Within r2SCAN+SOC, HfPt2Cu (#139) is found to have a near-Fermi-level density of states (DOS, window half-width ≈ 0.2 eV) of 0.354 states/eV per atom and a mean Fermi velocity ⟨vF⟩ of 5.957 10⁵ m/s. Within vdW-DF3-opt1, TeBiI (#156) is found to have a theoretical band gap of 1.1 eV. Experiment gives TeBiI (P3m1) an optical gap of 0.46 eV (E parallel to c, possibly direct transition).